First-principles data

tetragonal Sc₄AsS₃ [I4/mmm, #139] was studied in MACE-MPA-0 (machine-learned potential) (remark: without LO-TO splitting), where its highest-frequency Γ mode without LO–TO splitting equals 291 cm^-1.
Within DFT-LDA, rhombohedral Tl₂O [R-3m, #166] (+1.5% [11-20] uniaxial strain, lateral dimensions fixed) is found to have a computed band gap of 0.20 eV.
triclinic ordered CuAl₀.₅Ga₀.₅S₀.₅Se₁.₅ [P1, #1] was studied in M06-HF, where its computed band gap equals 7.59 eV.
tetragonal MnCoFe₂ [P4/mmm, #123] was studied in rSCAN, where its net spin moment equals 1.97 μB per atom.
Within r²SCAN, orthorhombic YAuSnS₃ [Cmcm, #63] (under biaxial strain of +1.5% in the (001) plane) is found to have a CBM effective mass of 0.44 m₀.
Within r²SCAN, Ti2NbCo4Ge4 [Immm] is found to have a mean atomic volume of 13.5 Å³/atom.
hexagonal CsRbNaAs [P6₃mc, #186] was studied in TASK, where its CBM effective mass equals 0.29 m₀.
Within GGA-PBEsol, cubic Cs₂ReCl₆ [Fm-3m, #225] is found to have a formation energy from the elements of -1.39 eV atom⁻¹.